First-principles data

ordered Mg0.25Cd0.75O (Pm-3m)
functional: DFT-r2SCAN
volume per atom: 12.5 A^3/atom

(11-20) ordered In0.5Al0.5Sb surface (R3m), 9.0 Å film
functional: HSE06@PBE
E_vac − E_CBM: 3.73 eV

hexagonal CdSe
functional: DFT (LDA)
calculated electronic band gap: 0.41 eV
lab value: band gap 1.8 eV (295 K)

Cd4MnTe5 (I-4), neutral Te vacancy (next to 4 Cd), 30-atom cell
functional: DFT-PBEsol
mean outward relaxation of the nearest neighbours around the defect: -0.408 Å
maximum atomic displacement in the host lattice: 0.853 Å

stranskiite (Zn2CuAs2O8), (001) slab, 12.6 Å film
functional: PBEsol0
net magnetization: 0.08 Bohr magnetons per atom

Al5GaN6 (Cm), C-for-N substitution (site 6 of 6), 8.33% C
functional: DFT-HSE06
calculated largest eigenvalue gap in the neighborhood of the Fermi level: 3.166 eV
calculated E_LUMO − E_HOMO: 0.000 eV
total spin moment m_s of the cell: 1 μB
max. atomic spin moment m_s: 0.335 μB

MgO2 (Pa-3), Cl substituting for O, 12.5% Cl
functional: DFT-PBE
total spin moment m_s of the cell: 1 μB
max. atomic spin moment m_s: 0.493 μB

(11-20) HfSnGe2 surface (R3m), 13.0 Å film
functional: PET-OMat-S (machine-learned potential)
remark: doubtful: the cells may differ in a second way, such as a distortion that only some of them made, so their differences needn't come from the stated change
E_surf: -0.62 J/m^2

Cd3Zn2SSe2Te2 (Cm)
functional: PET-OMat-S (machine-learned potential)
bulk elastic modulus: 45 GPa

Cs6O2ICl (P-6m2)
functional: DFT-PBE
electron effective mass m*: 0.37 m_e

(100) HfGeO4 surface (Cmmm), 6.6 Å film
functional: DFT-PBE
ionization potential (IP): 8.05 eV

Nb3TiHf2N6 (P3m1), neutral vacancy on the Ti sublattice, 48-atom cell
functional: DFT-r2SCAN
mean outward relaxation of the nearest neighbours around the defect: 0.092 Å
maximum atomic displacement in the host lattice: 0.101 Å